DFT results

Mg3RuO6 [R-3], Mn substituting for Ru (site 2 of 2), 1 in 4 / PBEsol+DMFT / maximum long-time d-shell magnetic moment in the paramagnetic phase 2.899 Bohr magnetons / max. instantaneous d moment 3.152 Bohr magnetons